First-principles data

Calculations on LaSiAsO6 (P-6c2) with r²SCAN yield an enthalpy of formation of -2.66 eV atom⁻¹. With r²SCAN, we obtain for SnBa5Br4 (I4/m) an enthalpy of formation of -1.73 eV atom⁻¹. Calculations on tantalum pentoxide (C2) with HSE yield an enthalpy of formation of -2.94 eV atom⁻¹. Experiment gives Ta2O5 (phase not stated) a formation enthalpy of -2060 kJ/mol. Calculations on Sr3As4 (Fdd2) with HSE yield an enthalpy of formation of -1.06 eV atom⁻¹. Calculations on Cu4Pr3Ba (R-3m) with r²SCAN+rVV10 yield an enthalpy of formation of -0.10 eV atom⁻¹. Calculations on SnAl2Cu13S16 (I-42m) with OFR2 yield an enthalpy of formation of -0.43 eV atom⁻¹. Calculations on GaCo2V12Si (Fm-3) with r²SCAN yield an enthalpy of formation of -0.25 eV atom⁻¹. Calculations on NH4Na2Tl3Be2InAlF14 (P1) with r²SCAN yield an enthalpy of formation of -2.51 eV atom⁻¹.